DFT results

Calculations on a V_O–F pair near the orthorhombic Hf₀.₅Zr₀.₅O₂(100)/amorphous SiO₂ heterointerface (1.9 Å deep in a-SiO₂, measured from interface 1) with hybrid DFT (HSE06) (remark: one site in one model; the defect moves or rebonds away from this site; a nearby site is lower; a lower state of another sort isn't counted; not checked against measurements) yield a binding energy (positive if bound) relative to a free F atom (Fermi level at the VBM of orthorhombic Hf0.5Zr0.5O2) of 2.58 eV.